Calculated properties

SevenNet-0 (machine-learned potential) gives the gold zinc tin sulfide Au2ZnSnS4 in I-4, tetragonal a volume of 24.1 Å³ per atom.
vdW-DF-cx gives the hafnium zirconium oxide HfZr3O8 in Pmm2, orthorhombic (+1% biaxial strain in the (001) plane) (remark: doubtful) a hole mass (harmonic mean over directions) of 1.449 m_e.